We ran PBEsol on 8H-SiC (biaxial ε∥ = +3%, (0001) plane) and found that its lattice constant a is 3.172 Å, its c-axis length is 20.02 Å, its mass per unit volume is 3.054 g/cm^3, its mean nearest-neighbour distance is 1.894 Å, its minimum distance from C to its nearest neighbors is 1.892 Å and its longest C–X distance (X = first-shell neighbor) is 1.931 Å. Measurements on unstrained SiC (2H wurtzite, P63mc) find a density of 3.2 g/cm³ (single crystal, X-ray density, X-ray diffraction). Measurements on unstrained SiC (8H1 (ccch stacking), P63mc) find a = 3.079, c = 20.147 Å.
When C11b Cr2Al [I4/mmm] is calculated with r2SCAN, the mean atomic volume is 12 Å³ per atom.
We ran PBEsol on MgScPtSi [P63mc, No. 186] (-1.5% [1-100] uniaxial strain) and found that its mean atomic volume is 17 Å³ per atom.
When Hf2VNi [P4/mmm] is calculated with PBEsol, the total magnetic moment per atom is 0.1 μ_B/atom.